DFT results

Compound; System; Theory; Remark; Segregation energy from the film's middle (negative if favorable) [eV per Gd]
freestanding (-111)-oriented monoclinic HfO2 (P21/c) thin film with a thickness of 6 cation layers; no surface passivation, Gd incorporated on Hf sites of the uppermost cation layer, 2 per 44 Å² cell along with 1 oxygen vacancy; LDA on r2SCAN+rVV10 geometries; the same calculation in r2SCAN+rVV10 missed its lab check; -1.215